InSc$_3$N$_4$ in #25, +3% equibiaxial strain in (001)
functional: PBE
hole mass (harmonic mean over directions): 0.380 m_e
energy relative to the unstrained cell: 14.42 meV/atom
mean in-plane stress, positive in tension: 5.331 GPa

CaZnBr$_4$ in #10
functional: rev-vdW-DF2
formation energy: -1.66 eV per atom

Sn$_2$ZnO$_3$ in #67
functional: PBE
density of states within about 0.4 eV of the Fermi level: 0.045 states/eV per atom

HfMoV$_2$O$_8$ in #3
functional: PBEsol
net magnetic moment: 0.31 μB per atom

MgGa$_3$ in #221, with the lattice vectors of LuGa$_3$
functional: r2SCAN
density of states within about 0.2 eV of the Fermi level: 0.330 states/eV per atom
mean Fermi velocity: 12.68 10⁵ m/s
shear modulus (Hill average): 13.36 GPa
Young's modulus (Hill average): 36.95 GPa
elastic constant C11: 69.88 GPa
elastic constant C12: 43.51 GPa

wurtzite LiF in #186, +2% equibiaxial strain in (0001)
functional: PBEsol
lowest optical phonon at the zone centre (negative if imaginary): 165.2 cm⁻¹
mean electronic relative permittivity: 1.906
long-wavelength refractive index (mean over directions): 1.380
birefringence (extraordinary less ordinary index): 0.006
observed: unstrained LiF (Fm-3m): electronic permittivity = 1.9 (table mostly at 300 K), refractive index = 1.445 (single crystal, at 193.5 nm)

InAlAsSb in #160
functional: LDA
remark: doubtful: it includes the strain energy of another functional's geometry
formation energy: -0.14 eV per atom

CsCu2Br3 in Cmcm, +1% uniaxial strain along [010], other dimensions held
functional: GLLB-SC
hole mass (harmonic mean over directions): 1.694 m_e

Cu$_2$GaAlS$_4$ in #82, +2.25% equibiaxial strain in (001)
functional: PET-OMAD-S+D3(BJ) (machine-learned potential)
volume: 17.9 Å³ per atom

CaH$_2$ in #225
functional: PBE
computed smallest direct gap: 2.911 eV

ZrTi$_3$O$_8$ in #115, under uniaxial strain of -3% in the [001] direction
functional: PET-MAD-S 1.6 (machine-learned potential)
volume: 11.9 Å³ per atom

WVS3Te in Pmn2_1, orthorhombic
functional: optB88-vdW
computed band gap: 0.00 eV